With PBE0, we obtain for orthorhombic Li6Cl4IBr [Cmmm] (remark: doubtful: it includes the strain energy of another functional's geometry) an energy of mixing from Li3Cl2Br and Li3Cl2I in the I4/mmm structure of 5.768 meV/atom.